Calculated properties

- orthorhombic IrNiGe₂ (iridium nickel germanide) in Pmc2₁: PET-OMat-S (machine-learned potential) volume 14.8 Å³/atom